DFT results

[r²SCAN+rVV10 on rev-vdW-DF2 geometries] bare WC(0001), ending in W, ordered monolayer of the carboxylic acid C9H18O2 (R-COOH → RCOO* + ½ H2, R = octyl), Γ = 4.55 molecules nm⁻², 1/cell (remark: not checked against measurements): Φ_bare = 5.15 eV